According to rev-vdW-DF2//r2SCAN+rVV10, the reaction Hf(MeCp)2Me(OMe) → C14H19HfO* + H* (by C-H scission; Hf(MeCp)2Me(OMe) = methoxo(methyl)bis(methylcyclopentadienyl)hafnium) at a full inhibitor layer of pyridine (bound by pyridine → pyridine*; 2.5 per nm²), less one molecule per cell, on bare ruthenium(0001) (A = 1.57 nm² per cell) (remark: not checked against measurements; an unconfirmed saddle) has an apparent barrier (transition state vs. separated reactants) of -0.89 eV, a reaction barrier from the adsorbed state of 0.28 eV and a ΔETS, inhibited minus uninhibited surface, each at its best site of 0.84 eV.
According to harmonic transition-state theory on r2SCAN+rVV10//rev-vdW-DF2, AlCl2(ads) → AlCl(ads) + Cl(ads) on the Mo(321) surface (remark: the same calculation in rev-vdW-DF2 missed its lab check on barriers) has a lg(k_fwd/s⁻¹) at 200 °C of 11.5, a lg(k_fwd/s⁻¹) at 300 °C of 11.7, a lg(k_fwd/s⁻¹) at 400 °C of 11.9 and a base-10 logarithm of the per-site reverse rate constant in s⁻¹ at 300 °C and unit coverages of 3.9.
According to transition-state theory on ωB97M-V//r2SCAN+rVV10, the reaction C6H13S* + H2O → HexSH + OH* at a full inhibitor layer of hexanethiol (bound by HexSH + OH* → C6H13S* + H2O; 4.2 per nm²) on amorphous HfO2 with 6.7 OH per nm² (1.19 nm² cell, gas at 10 Pa) (remark: r2SCAN+rVV10 missed its lab check on layers' densities and losses; one patch of a glass that a learned potential made; the loss may only thin the layer) has a log₁₀ of the net reaction rate per surface site (s⁻¹) at 150 °C, side reactions ignored of -3.2, a log₁₀ of the net reaction rate per surface site (s⁻¹) at 250 °C, side reactions ignored of -2.3, a log₁₀ of the net reaction rate per surface site (s⁻¹) at 350 °C, side reactions ignored of -1.7 and a log₁₀ of the net reaction rate per surface site (s⁻¹) at 450 °C, side reactions ignored of -1.2.
At the scalar-relativistic Hartree-Fock level, a free pair of neutral lanthanum and mercury atoms (head-on approach along the lowest potential curve found, at the stated c.m. energy) (remark: not checked against measurements) shows a closest-approach distance at 1 eV of 2.679 Å, a closest-approach distance at 3 eV of 2.352 Å, a closest-approach distance at 10 eV of 1.973 Å, a closest-approach distance at 30 eV of 1.635 Å, a closest-approach distance at 100 eV of 1.307 Å and a closest-approach distance at 300 eV of 1.046 Å.